First-principles data

PBEsol gives ScInAl2O6 (R32, rhombohedral) (R32 ordered phase, 100% dissimilar pairs) a ΔHf of -2.81 eV per atom.

PBEsol gives In6P3AsSb2 (Pm, monoclinic) a ΔHf of -0.12 eV per atom.

PBE predicts that Li2TiMoO6 (Pmm2) has a ΔHf of -2.32 eV per atom.

r2SCAN gives fluorite IrO2 (Fm-3m, cubic) a ΔHf of -0.51 eV per atom. In experiments on IrO2 (P42/mnm), the formation enthalpy is -240.2 kJ/mol.

SCAN gives Zn5S3SeTe (Imm2, orthorhombic) (remark: doubtful: it includes the strain energy of another functional's geometry) a ΔHf of -0.79 eV per atom.

PW91 gives HT-clinoenstatite MgSiO3 (remark: doubtful: it includes the strain energy of another functional's geometry) a ΔHf of -2.81 eV per atom. As measured, MgSiO3 (enstatite, Pbca) has a formation enthalpy of -1545 kJ/mol (298 K).

LDA predicts that a sheet of Sb6SSe4Te4 (remark: doubtful: it includes the strain energy of another functional's geometry) has a ΔHf of -0.17 eV per atom.

vdW-DF-C09 predicts that KHV2O6 (R3, rhombohedral) has a ΔHf of -2.20 eV per atom.

PET-OMat-S (machine-learned potential) gives Hf2Si3C5 (P3m1) a ΔHf of -0.12 eV per atom.

optB88-vdW predicts that LuYAl2O6 (P-3m1, trigonal) has a ΔHf of -3.58 eV per atom.

PET-MAD-S 1.6+D3(BJ) (machine-learned potential) predicts that Al5P2As3 (Imm2, orthorhombic) has a ΔHf of -0.64 eV per atom.

PBE gives SnPbSi (P3m1) a ΔHf of 0.26 eV per atom.

r2SCAN gives In2GaAlSb4 (P3m1, trigonal) (remark: doubtful: it includes the strain energy of another functional's geometry) a ΔHf of -0.21 eV per atom.

SCAN predicts that Hf2SSe3 (P-3m1) (remark: doubtful: it includes the strain energy of another functional's geometry) has a ΔHf of -1.55 eV per atom.

PBEsol predicts that BaLu2Ta (P-6m2, hexagonal) has a ΔHf of 0.45 eV per atom.

PET-OMat-S (machine-learned potential) gives Y2Pt2SiTe (R3m, rhombohedral) a ΔHf of -1.07 eV per atom.

PBE predicts that TiWO5 (Pmn21) has a ΔHf of -2.46 eV per atom.

PBEsol predicts that Cd2HfZrO6 (P4/mmm) has a ΔHf of -2.25 eV per atom.

PBEsol predicts that Sn4Ge2Se3Te3 (P3m1) has a ΔHf of -0.29 eV per atom.

PET-OMat-S (machine-learned potential) predicts that In5PAs4 (I-4m2, tetragonal) has a ΔHf of -0.23 eV per atom.

r2SCAN gives Nb2B (P-3m1, trigonal) (remark: doubtful: it includes the strain energy of another functional's geometry) a ΔHf of -0.35 eV per atom.

PBEsol gives Au2PbP2 (Cmcm) a ΔHf of -0.16 eV per atom.

LDA gives Y2ScInN4 (P2/m, monoclinic) a ΔHf of -1.65 eV per atom.

MS2 predicts that Ba3Mg2Hf3Sb10 (Amm2) (remark: doubtful: it includes the strain energy of another functional's geometry) has a ΔHf of -0.41 eV per atom.